Q: What does HSE06 on r2SCAN geometries give for a Ga atom (bonded to 4 O; 3.04 Å from the defect) at an O vacancy holding one H (charge -1; as H on metal; the missing O was bonded to 2 In and 1 Ga; nearest metals In at 1.8 Å, Ga at 2.1 Å, In at 2.4 Å, In at 3.5 Å and Ga at 3.5 Å) in InGaZnO$_{4}$ (amorphous, quench rate = 270 K/ps) (remark: such values missed their lab check; a learned potential made the glass; it may ionize in a larger cell; metals trap two of the electrons, and in HSE06 such forms are almost never as stable as charge +1; the sign means little, as η is near 1)?
A: The quadrupole coupling C_Q of ⁷¹Ga is -15.9 MHz.

Task: estimate the r2SCAN+rVV10 result for polar orthorhombic (Pca21) Hf0.5Zr0.5O2 with Te on 12.5% of the cation sites (stress-free, one quasi-random Hf14Zr14Te4O64 cell) (remark: not checked against measurements).
Answer: Hill bulk modulus 204 GPa and Hill shear modulus 104 GPa

Task: estimate the transition-state theory on r2SCAN+rVV10 result for the reaction PH3 → PH2* + H* on p(2×2) asymmetric-dimer structure of clean Ge(100) (lateral cell area 1.28 nm², under 10 Pa of gas) (remark: this method missed its lab check on sticking probabilities; a by-product's leaving isn't counted; a lower path may exist; the product can fall back, so it assumes a further step that takes 1 s).
Answer: log10 of the net rate per site in s⁻¹, ignoring competing reactions (150 °C) 4.1, log10 of the net rate per site in s⁻¹, ignoring competing reactions (250 °C) 1.7, log10 of the net rate per site in s⁻¹, ignoring competing reactions (350 °C) -0.3 and log10 of the net rate per site in s⁻¹, ignoring competing reactions (450 °C) -1.8

Q: What does r2SCAN+rVV10 give for a Cl atom (bonded to Al and 2 Ru of the surface) of reacted BCl3 (split into BCl2 (on Ru) and Cl (on Al and Ru)) on pristine RuAl (110) facet (surface coverage 1.00 nm⁻²) (remark: other products may be lower)?
A: The bond length Cl-Al (to the surface) is 2.44 Å, the shortest bond length Cl-Ru (to the surface) is 2.46 Å, the longest bond length Cl-Ru (to the surface) is 2.47 Å and the height above the adsorbate-free surface's top heavy atom is 1.9 Å.

Task: estimate the r2SCAN+rVV10 result for CH3 adsorbed on α-cristobalite SiO2(101) with 4.9 single silanols per nm² (coverage 0.61 per nm², intact).
Answer: deformation energy of the surface 0.04 eV, deformation energy of the adsorbate 0.01 eV, interaction energy of the deformed adsorbate and surface -0.28 eV, nonlocal dispersion term of the adsorption energy -0.08 eV, zero-point energy change on adsorption 0.05 eV and highest harmonic wavenumber of the adsorbate 3281 cm-1

Q: What does rev-vdW-DF2 give for PO adsorbed on Ir(211) (remark: this method missed its lab check)?
A: The formation energy (against H2O(g), PH3(g) and H2(g)) is -2.56 eV.

Q: What does harmonic transition-state theory on r2SCAN+rVV10//rev-vdW-DF2 give for *NH$_{3}$ + *Cl → *NH$_{2}$ + *HCl on the mixed Al/Rh-terminated RhAl(110) surface (remark: the same calculation in rev-vdW-DF2 missed its lab check on barriers; only an estimate, as no saddle converged)?
A: The log10 of the forward rate constant in s⁻¹ (200 °C, per site at unit coverages) is -3.6, the log10 of the forward rate constant in s⁻¹ (300 °C, per site at unit coverages) is -0.8, the log10 of the forward rate constant in s⁻¹ (400 °C, per site at unit coverages) is 1.1 and the log10 of the backward rate constant in s⁻¹ (300 °C, per site at unit coverages) is 11.4.

Task: estimate the a mean-field microkinetic model on r2SCAN+rVV10//rev-vdW-DF2 (worse than guessing on published processes) result for thermal-mode ALD of MoSi$_{2}$, step 1 MoBr$_{4}$, step 2 Si$_{2}$H$_{6}$, on the Si-terminated tetragonal MoSi$_{2}$(112) growth surface (doses: 10 Pa for 2 s then 100 Pa for 10 s, with 5 s purges) (remark: this model missed its lab check; growth from the precursor alone may be false; some by-products' volatility is assumed; saturation is unsure, as dense layers rebuild the surface; a dose's limit may be the assumed depth at some temperatures).
Answer: lowest temperature of the ALD window (scanned from 50 to 400 °C) 325 °C

Q: What does optB88-vdW on rev-vdW-DF2 geometries give for an ordered monolayer of the phosphonic acid C18H39O3P (R-PO(OH)2 → RPO3H* + ½ H2, R = octadecyl) on clean copper (111) surface (packing density 5.21 molecules/nm², 2 per supercell) (remark: not checked against measurements; noisy by about 0.05 eV)?
A: The work function of the uncoated surface is 5.10 eV.

Task: estimate the rev-vdW-DF2 result for the reaction Ru(dmpd)* + O* → Ru(CH3C(CH2)CC(CH2)CH3)* + OH* on Ru(10-11) (dmpd: 2,4-dimethylpentadienyl).
Answer: C-H distance in the transition state (breaking bond) 1.37 Å, H-O distance in the transition state (forming bond) 1.33 Å, magnitude of the transition state's imaginary frequency (rigid slab) 1452 cm-1, net Bader charge on the adsorbate in the transition state -1.04 e and zero-point correction to the forward barrier -0.19 eV

Q: What does a collision-limit estimate on PBE0-D3(BJ) give for the gas-phase reaction GaMe3(OH2) → GaMe3 + H2O (remark: not checked against measurements; at the collision or kT/h limit)?
A: The log10 of an upper bound on the high-pressure rate constant in s⁻¹ (300 °C) is 13.1 and the log10 of an upper bound on the high-pressure rate constant in s⁻¹ (400 °C) is 13.1.

Task: estimate the HSE06 result for interstitial H near the interface of nitrided SiO2 on 4H-SiC(11-20) (on the a-SiO$_{2}$ side, 5.5 Å from interface 1, bonds: 1 O at charge +1, 1 Si at charge -1) (remark: one site in one model; a metastable level; its depth differs with its charge; this method missed its lab check).
Answer: transition level above valence band of 4H-SiC (+1/0) 2.58 eV, transition level below conduction band of 4H-SiC (+1/0) 0.55 eV, transition level above valence band of amorphous SiO2 (+1/0) 5.15 eV, transition level below conduction band of amorphous SiO2 (+1/0) 2.33 eV, transition level above valence band of 4H-SiC (0/-1) 1.30 eV and transition level below conduction band of 4H-SiC (0/-1) 1.84 eV

Q: What does transition-state theory on HSE06-D3(BJ)//r2SCAN+rVV10 give for the reaction O-H* + MoCl5 → O-MoCl4* + HCl at a full inhibitor layer of acetic acid (bound by AcOH + OH* → C2H3O2* + H2O; 6.7 per nm²), less one molecule per cell, on OH-terminated amorphous HfO$_{2}$ (6.7 OH nm⁻²) (lateral cell area 1.19 nm², under 10 Pa of gas) (remark: not checked against measurements; a surface atom is drawn up, over an unknown barrier; from a constrained structure, not a true saddle; one patch of a glass that a learned potential made; other bonds change too; with estimated vibrations)?
A: The log10 of the reverse rate constant in s⁻¹ (400 °C) is -12.6.

Q: What does LDA give for a stack of α-In2Se3-type In2S3 (fourfold side down), α-In2Se3-type In2S3 (fourfold side up) and α-In2Se3-type In2S3 (fourfold side down) (bottom to top) in AbBcA BcAaB AbBcA stacking (bottom-up stacking notation, uppercase anions) (remark: not checked against measurements)?
A: The lattice constant (fixed at the lone layer's) is 3.824 Å, the electrostatic potential step (vacuum above minus below) is -1535.9 mV and the out-of-plane 2D polarization (positive upward) is -13.599 pC/m.

Task: estimate the PBEsol on r2SCAN geometries result for one impact of a neutral 25 eV Cl atom on p(2×2)-reconstructed clean Si(100) with buckled dimers (normally incident on a substrate at 0 K, aimed 0.1 Å off the outermost silicon atom, along a line 0.10 Å from top-layer silicon and 1.82 Å from silicon 1.4 Å beneath the top) (remark: not checked against measurements; one trajectory, not a mean).
Answer: lasting energy change (of the relaxed slab holding the Cl and whatever left it, at rest, over the untouched slab and the free projectile) 1.89 eV

Q: What does r2SCAN+rVV10 give for As-for-In substitution in a freestanding monolayer of InSe (remark: such values missed their lab check)?
A: The transition level above valence band (+2/+1) is -0.09 eV, the transition level below conduction band (+2/+1) is 2.16 eV, the transition level relative to the vacuum level (+2/+1) is -6.36 eV, the transition level above valence band (+1/0) is 0.54 eV, the transition level below conduction band (+1/0) is 1.53 eV and the transition level relative to the vacuum level (+1/0) is -5.73 eV.

Task: estimate the ωB97M-V//ωB97X-D3(BJ) result for dissociative electron attachment to gas-phase C$_{2}$F$_{5}$CH=CH$_{2}$ forming CF$_{3}$CF$_{2}$CHCH⁻ + H (parent molecule: 3,3,4,4,4-pentafluoro-1-butene) (remark: not checked against measurements).
Answer: thermochemical threshold energy at 0 K 2.97 eV

Task: estimate the rev-vdW-DF2 on r2SCAN+rVV10 geometries result for Ta adatom on suspended single-layer 1H-MoS$_{2}$ with a single Nb_Mo substitution (remark: the same calculation in r2SCAN+rVV10 missed its lab check; a lower state that displaces an atom of the sheet isn't counted).
Answer: binding energy (at its deepest site, against the free atom, positive if bound) 4.90 eV and energy relative to an adatom on the pristine sheet (at its deepest site) -1.73 eV

Task: estimate the r2SCAN with half a core hole result for an O atom (neighbours Zn at 1.97 Å (which has 4 O), In at 2.06 Å (5 O), In at 2.12 Å (5 O)) in amorphous multicomponent oxide with In, Ga and Zn cations in a mole ratio of 2:1:1 (pristine structure from quench run 1, 1 eV line broadening, absolute energy scale set by the measured peak of ZnO) (remark: such values missed their lab check; a learned potential made the glass).
Answer: onset of the O K-edge absorption (where the cross-section reaches 0.25 Mb) 531.11 eV, centroid of the O K-edge absorption (over 528 to 548 eV) 538.19 eV, peak energy of the O K-edge absorption (1st of 4 peaks) 533.1 eV, peak energy of the O K-edge absorption (2nd of 4 peaks) 537.1 eV, peak energy of the O K-edge absorption (3rd of 4 peaks) 539.6 eV and peak energy of the O K-edge absorption (4th of 4 peaks) 543.3 eV

Q: What does DD-PBE0 + transition-state theory with r2SCAN prefactors give for interstitial H in amorphous In-Zn-O with an In/Zn atomic ratio of 1/1 (independent structural model 2 with 162 atoms) (remark: a learned potential made the glass; the activation energy is too high, to judge by measurements)?
A: The activation energy of the defect's diffusivity (charge +1, 100 to 400 °C) is 1.11 eV and the log10 of the diffusivity's Arrhenius prefactor in cm²/s (charge +1, 100 to 400 °C) is -2.2.

Task: estimate the r²SCAN result for an O atom (bonded to 3 Ga; 3.26 Å from the defect) at an O vacancy holding one H (charge -1; as H on metal; the missing O was bonded to 3 Ga; nearest metals Ga at 1.5 Å, Ga at 1.6 Å, Ga at 2.1 Å, Ga at 2.7 Å and Ga at 3.4 Å) in amorphous multicomponent oxide with In, Ga and Zn cations in a mole ratio of 1:4:1 (remark: such values missed their lab check; a learned potential made the glass; metals trap two of the electrons, and in HSE06 such forms are almost never as stable as charge +1).
Answer: quadrupole coupling C_Q of ¹⁷O 5.37 MHz and field-gradient asymmetry η 0.50

Q: What does r2SCAN on r2SCAN+rVV10 geometries give for one NO molecule in hydrogenated amorphous carbon (a-C:H) with 36% H (modelled as C96H54) (at one cell's bottleneck, in a ring of 17 C atoms, centred 1.46 Å from the nearest atom of the undisturbed glass, closest contact N to H 1.98 Å) (remark: not checked against measurements; the glass is a bond-switching model; the search can miss sites where the gas takes an electron or reacts; a lower path may be missing)?
A: The barrier to permeation (highest point of the easiest path through the glass, relative to the free gas) is 1.68 eV and the barrier to diffusion (highest point of the easiest path through the glass, relative to the lowest site) is 1.74 eV.

Q: What does PBE0-D3(BJ)//ωB97X-D3(BJ) give for the gas-phase dissociative ionization e⁻ + Zn(OSiMe3) → Zn + OSiMe3⁺ (rearranged) + 2 e⁻ (remark: not checked against measurements)?
A: The thermochemical threshold energy at 0 K is 7.97 eV.

Task: estimate the LDA result for Ca$_{4}$Zr$_{3}$O$_{10}$ (#14) (remark: this method missed its lab check; the Ruddlesden-Popper cell can't hold tilts that may lower it).
Answer: calculated band gap 4.13 eV

Q: What does r2SCAN+rVV10//rev-vdW-DF2 give for Si-terminated HfSi(210) (unit cell with b < c < a) with an adsorbed layer of CH$_{3}$ (simulation cell of 1.07 nm² in the surface plane) (remark: not checked against measurements; at best metastable in rev-vdW-DF2; a forced packing, past saturation)?
A: The mean adsorption energy per adsorbate (negative if bound) (13.1 per nm²) is -1.00 eV.

Q: What does PBEsol give for vacancies created by randomly removing Si atoms in cobalt monosilicide (CoSi) (#198) (defect site fraction 12.0/100 overall, 24% on Si sites, spin-polarized with FM initial guess)?
A: The mean size of an atom's magnetic moment is 0.12 μB and the largest size of an atom's magnetic moment is 1.30 μB.

Task: estimate the optB88-vdW//rev-vdW-DF2 result for the reaction Sc(CH3)Cp2* → ScCp2* + CH3* on Al/Sc-terminated Al3Sc(111) (remark: this method puts whole depositions too far uphill).
Answer: reaction energy (each species adsorbed separately) -0.18 eV

Q: What does ωB97M-V//ωB97X-D3(BJ) give for gas-phase fragmentation of the RhFCl⁻ anion to F⁻ and neutral RhCl (remark: not checked against measurements)?
A: The dissociation energy at 0 K is 3.53 eV.

Task: estimate the CCSD(T)//ωB97X-D3(BJ) result for the gas-phase dissociative ionization e⁻ + GaEt2Cl → GaEt2 + Cl⁺ + 2 e⁻ (remark: not checked against measurements).
Answer: thermochemical threshold energy at 0 K 17.64 eV

Task: estimate the r2SCAN ΔSCF on r2SCAN+rVV10 geometries result for a surface O atom (bonded to 3 Zn, and to Zn of the adsorbate; level with the adsorbate-free surface's top heavy atom) beside the adsorbed product of the step O-ZnEt* + O3 → O-Zn(CH2CH2-OOOH)* (earlier: ZnEt2 binds at O-H and loses Et as C2H6) on hydroxylated wurtzite ZnO(0001) surface with 5.6 OH per nm² in bridge sites (surface coverage 0.92 nm⁻²) (remark: its lab check passed, but had no case like this; the slab has an unscreened polarization field; the product may have lower forms).
Answer: final-state (screening) part of the O 1s shift (relative to the substrate's own line) -0.08 eV

Q: What does ωB97M-V//r2SCAN+rVV10 give for the reaction H* + H* → H2(g) (recombinative desorption) at two bonded surface atoms (Ga-H and As-H) on otherwise clean GaAs(110) surface (1.35 nm² slab cell) (remark: r2SCAN+rVV10 missed its lab check on barriers; a higher saddle may lie on the way)?
A: The activation barrier is 1.64 eV and the reverse barrier (from the adsorbed products) is 1.52 eV.

Q: What does harmonic transition-state theory on RPBE//rev-vdW-DF2 give for the reaction Al(CH3)3Br* → Al(CH3)3* + Br* on Mo(110) (remark: the path may rise further; only an estimate, as no saddle converged; further bonds break past the saddle)?
A: The log10 of the backward rate constant in s⁻¹ (300 °C, per site at unit coverages) is 7.0.